First-principles data

When Ni6VGe6 in No. 191 is calculated with r²SCAN, the magnetic moment is 0.19 μB/atom. We ran r²SCAN on HfRhCoGa in F-43m (+1.2% shear strain between [110] and [001]) and found that its magnetic moment is 0.25 μB/atom.